| Compound | System | Method | Remark | Infrared intensity lost (per cell, as that of one line of the same height) [km/mol] |
|---|---|---|---|---|
| Q³ α-cristobalite SiO2(101) surface (4.9 SiOH nm⁻²) | loss peak (mostly the O-H stretch of hydrogen-bonded OH bonded to Ta) in the infrared difference spectrum (after less before, reacting groups only, field normal to the surface, 20 cm-1 line width) of the step Ta-O-H* + HfCl4 → Ta-O-HfCl3* + HCl (earlier: TaCl5 binds at O-H and loses Cl as HCl, then H2O replaces the grafted group's Cl with OH, releasing HCl (four times)), 1.6 nm² cell | r²SCAN+rVV10 | not checked against measurements; the product may have lower forms | 190 |
| InGaZnO4 (amorphous, surface OH: 6.9 nm⁻²) | loss peak (mostly the O-H stretch of OH bonded to Ga and In) in the infrared difference spectrum (after less before, reacting groups only, field normal to the surface, 20 cm-1 line width) of the step O-H* + ZnEt2 → O-ZnEt* + C2H6, 1.2 nm² cell | r²SCAN+rVV10 | not checked against measurements; one small patch, and a learned potential made the glass; noisy force constants; the product may have lower forms | 30 |
| hydroxylated monoclinic HfO2(-111), with 2.3 terminal OH and 2.3 bridging OH per nm² | loss peak (mostly the O-H stretch of OH bonded to Hf) in the infrared difference spectrum (after less before, reacting groups only, field normal to the surface, 20 cm-1 line width) of the step OH* + MeSO3H → O3SMe* + H2O, 1.3 nm² cell | r²SCAN+rVV10 | not checked against measurements; the product may have lower forms | 13 |
| bare Mo(110) | loss peak (mostly the umbrella of CH3 bonded to three Mo) in the infrared difference spectrum (after less before, reacting groups only, field normal to the surface, 20 cm-1 line width) of the step Me* → CH2* + H* (earlier: Me is adsorbed alone), 1.1 nm² cell | r²SCAN+rVV10 | not checked against measurements; the product may have lower forms | 18 |